DFT results

We ran DD-r²SCANH on MgRbAs (P4/nmm, #129) and found that its theoretical direct gap Eg,dir is 2.272 eV.